First-principles data

alpha-quartz SiO2 [P3_221], interstitial Ge (Ge_i) diffusion, path: the lowest for long-range travel along one line, charge +2 / DFT-r2SCAN (remark: not checked against measurements) / lowest principal value of the migration dipole tensor, P_saddle − ⟨P_ground⟩ with the ground state averaged over its orientations (positive when it dilates the lattice): -3.7 eV / ΔP2 (ΔP1 ≤ ΔP2 ≤ ΔP3), principal values of the saddle-point elastic dipole minus the orientation-averaged ground-state dipole, positive = expansive: -0.1 eV / largest eigenvalue of ΔPij = Pij(saddle) − ⟨Pij(ground state)⟩ averaged over orientations (positive for lattice expansion): 3.1 eV
Si at the Σ13 (320)[001] symmetric tilt grain boundary in fcc Cu, one solute per 0.69 nm² of boundary area / RPBE (remark: the same calculation in r2SCAN missed its lab check) / segregation energy at the preferred site with respect to the substitutional position in bulk Cu (negative = exothermic): -0.31 eV
NiCl2(10-14) with one added NiCl2 unit, reaction Ni(hfac)* + Cl* + Hhfac(g) → Ni(hfac)2* + HCl(g) at the added Ni atom (originally bonded to 4 Cl), 1.44 nm² cell / RPBE//r²SCAN+rVV10 (remark: not checked against measurements; crowded by its periodic images) / energy of reaction for ligand uptake: 0.57 eV
amorphous In-Ga-O with In:Ga = 3:1, O atom (bonded to 4 In; 3.75 Å from the defect) at an O vacancy holding two H (charge 0; as two H on metals; the missing O was bonded to 1 In and 2 Ga; nearest metals Ga at 1.8 Å, In at 2.2 Å, Ga at 2.5 Å, Ga at 2.9 Å and Ga at 3.5 Å) / LAK on r²SCAN geometries (remark: such values missed their lab check; a learned potential made the glass) / NQCC C_Q for ¹⁷O: 3.55 MHz
O vacancy filled by one H in amorphous In-Ga-Zn oxide, In:Ga:Zn atomic ratio 2:1:1, EF = E_CBM, μ referenced to ½O2 and ½H2 / HSE06 (relaxed in HSE06) (remark: a learned potential made the glass; not checked against measurements; some of its traps are shallow in r2SCAN, and may ionise in a larger cell) / standard deviation of the formation energy over sites, charge state -1: 0.50 eV
SiMe3Cl adsorbed on Ir(111), with a quarter layer of O in fcc hollows (2×2), undissociated, 0.98 molecules/nm² / rev-vdW-DF2 (remark: not checked against measurements; at best metastable, as a reacted form is lower in r2SCAN+rVV10) / Ead (negative values indicate attraction to the surface): -0.74 eV
a free-standing (10-10) film of 12 cation layers cut from α (corundum, R-3c) Al2O3, indexed on a 4.8 × 4.8 × 13.0 Å cell, with 6 H2O taken up on each face per 62 Å² cell / r²SCAN+rVV10 (remark: not checked against measurements) / effective coordination number in cation layer 1 from the surface, averaged over both faces: 5.9 / effective coordination number in cation layer 2 from the surface, averaged over both faces: 5.7 / effective coordination number in cation layer 3 from the surface, averaged over both faces: 5.8 / effective coordination number in cation layer 4 from the surface, averaged over both faces: 5.8 / effective coordination number in cation layer 5 from the surface, averaged over both faces: 5.8 / effective coordination number in cation layer 6 from the surface, averaged over both faces: 5.8
the reaction CCHCHC(C)C* → CCHCHCC* + C* on Ru(10-15) / rev-vdW-DF2 (remark: not checked against measurements) / reaction energy for separately adsorbed reactants and products: -0.98 eV
gaseous GaCl3(CO), name: carbonyltrichlorogallium / ωB97M-V//ωB97X-D3(BJ) / C-centred 2p character of the orbital holding the additional electron in the structurally relaxed anion: 48 % / O-centred 2p character of the orbital holding the additional electron in the structurally relaxed anion: 24 % / Cl-centred 3p character of the orbital holding the additional electron in the structurally relaxed anion: 12 % / Ga-centred 4s character of the orbital holding the additional electron in the structurally relaxed anion: 6 % / share of the attached electron's orbital in the relaxed anion not accounted for by the isolated atoms' occupied shells: 6 % / root-mean-square (RMS) radius of the orbital occupied by the extra electron in the geometry-optimized anion: 1.8 angstrom
gas-phase dissociative electron attachment e⁻ + TiCl3(acac) → TiCl3⁻ + acac, acac: acetylacetonato / PBE0-D3(BJ)//ωB97X-D3(BJ) (remark: not checked against measurements) / reaction threshold energy from thermochemistry at 0 K: 1.71 eV
Ti5Si3 [P6_3/mcm], Ti vacancy hopping, diffusion of the material's own atoms / DFT-r2SCAN (remark: not checked against measurements; activation energies built on it missed their lab check) / activation energy for migration in the [001] direction: 2.87 eV / Em (3D), upper bound: 3.16 eV
amorphous Ta2O5 surface with an OH density of 4.7 nm⁻², reaction OH* + BuPO3H2 → O2P(OH)Bu* + H2O (BuPO3H2 = butylphosphonic acid), at a gas pressure of 10 Pa, in a 1.27 nm² simulation cell / transition-state theory on HSE06-D3(BJ)//r²SCAN+rVV10 (remark: not checked against measurements; one patch of a glass that a learned potential made; the slab has a lower form; with estimated vibrations) / Arrhenius desorption energy E_des of the gaseous product, T = 250 °C: 1.12 eV / log10[k_des(product) (s⁻¹)] at 250 °C: 5.5
AlSb [F-43m], γ-line for a rigid shift of 1/2[1-10] on the (111) plane, slip between the widely spaced atomic planes (shuffle) / DFT-r2SCAN (remark: not checked against measurements) / unstable stacking-fault energy, relaxed only along the normal: 1011 mJ/m² / u_max/u_slip on the γ-line, with relaxation only perpendicular to the slip plane: 0.5 / maximum restoring stress, relaxation along the plane normal only: 7.90 GPa
C2H6O2(aq), singlet, protonated at alcohol O ×2; ligand, in any protonation state: ethylene glycol / ωB97M-V/SMD//B3LYP-D4 with 12 explicit outer waters / average total IAO charge on the outer-sphere water molecules: -0.04 e
amorphous HfO2 with 6.7 OH per nm², reaction O-H* + HfCp(NMe2)3 → O-Hf(C5H5)(NMe2)2* + HNMe2 (HfCp(NMe2)3 = (cyclopentadienyl)tris(dimethylamido)hafnium) at a full inhibitor layer of 1,3-dimethylimidazol-2-ylidene (bound by IMe + H* → C5H9N2*; 0.8 per nm²), 1.19 nm² cell / ωB97M-V//r²SCAN+rVV10 (remark: not checked against measurements; one patch of a glass that a learned potential made; the top may be a constrained point on the way into the layer) / energy of the transition state with respect to the separated reactants: -1.06 eV / transition-state energy difference between the inhibited and uninhibited surfaces (inhibited − uninhibited, each at its best site): 0.75 eV
gaseous Hf(EtCp), name: (ethylcyclopentadienyl)hafnium / ωB97M-V//ωB97X-D3(BJ) / ground-state 2S + 1 value: 2